Computed values

According to LAK on r2SCAN geometries, an O atom (neighbours Ga at 1.84 Å (which has 4 O), Ga at 1.90 Å (4 O), In at 2.11 Å (5 O); 2.45 Å from the defect) at an O vacancy (charge +2; the missing O was bonded to 2 In and 2 Ga; nearest metals Ga at 2.3 Å, In at 2.4 Å, Ga at 2.4 Å, In at 2.4 Å and Ga at 3.3 Å) in amorphous ternary oxide containing indium and gallium in a mole ratio of 1 to 2 (remark: such values missed their lab check; a learned potential made the glass) has a ¹⁷O quadrupolar coupling constant C_Q of 5.04 MHz and a η (EFG) of 0.79.